Q: What does rev-vdW-DF2 give for the (001) surface of tetragonal WSi2 (I4/mmm) (15.6 Å film)?
A: The surface energy is 2.70 J/m2.

Q: What does HSE06@PBE give for the (1 0 0) face of K3AuGe4 (Pmmn, orthorhombic) (16.4 Å thick layer)?
A: The electron affinity is 2.70 eV.

Task: estimate the PBEsol result for the (0 0 1) face of HfVO4 (P2_1, monoclinic) (9.9 Å thick layer).
Answer: ionization potential 2.76 eV

Q: What does PBEsol give for P replacing C (3-fold site) in MoSiC2 (P6_3mc, hexagonal) (doped with 25% phosphorus)?
A: The density of states within about 0.4 eV of the Fermi level is 0.512 states/eV per atom.

Task: estimate the PBE result for the (0 1 0) face of GeSi5 (Imm2, orthorhombic) (5.8 Å thick hydrogen-passivated film).
Answer: surface energy relative to the bulk and H2 molecules 0.089 J/m²

Task: estimate the optB88-vdW result for C replacing N (site 1 of 3) in W4MoN5 (P-6m2, hexagonal) (sublattice concentration 1/20) (remark: doubtful: it includes the strain energy of another functional's geometry).
Answer: substitution energy 0.09 eV

Task: estimate the r2SCAN result for MgGeP2 (Pna2_1, orthorhombic).
Answer: lattice constant a 6.745 Å, lattice constant b 8.107 Å and lattice constant c 6.479 Å

Task: estimate the PBE result for the (1 1 1) face of Ni (8.1 Å thick layer).
Answer: density of states within about 0.2 eV of the Fermi level 1.769 states/eV per atom, spin polarisation near the Fermi level -80.50 % and largest spin moment on one atom 0.742 μB

Task: estimate the HSE06 result for the (1 0 0) face of SnPbSeTe (P4/nmm, tetragonal) (6.6 Å thick layer).
Answer: electron affinity 3.80 eV

Q: What does PBEsol+D3(BJ) give for a free-standing 2D crystal of Bi3SbTe6 (Pm, monoclinic) (1 ML)?
A: The electron affinity is 4.38 eV.

Task: estimate the revPBE result for the (1 1 1) face of fcc Ti (19.0 Å thick layer) (remark: doubtful: it includes the strain energy of another functional's geometry).
Answer: surface energy 1.77 J/m2
In the lab, Ti (phase not stated) shows a mean surface energy of 1.69 J/m² (solid-vapor, at the melting point).

Q: What does PBEsol give for HgZnSnSe2S2 (C2, monoclinic)?
A: The electron effective mass is 0.13 m_e.

Task: estimate the HSE06@PBE result for a free-standing 2D crystal of HfSeS (P3m1, trigonal) (number of layers: 3) (remark: doubtful).
Answer: ionization potential 6.06 eV

Q: What does RPBE give for the (0 1 0) face of Ge2SiC3 (Cm, monoclinic) (9.6 Å thick layer)?
A: The electron affinity is 4.34 eV.

Task: estimate the PW91 result for Te substituting for S in a sheet of WS2 (1 in 24) (remark: doubtful).
Answer: electron affinity 3.85 eV

Task: estimate the rev-vdW-DF2 result for the (010) surface of HfRuTiN3 (Imm2) (8.3 Å film).
Answer: ionization potential 3.92 eV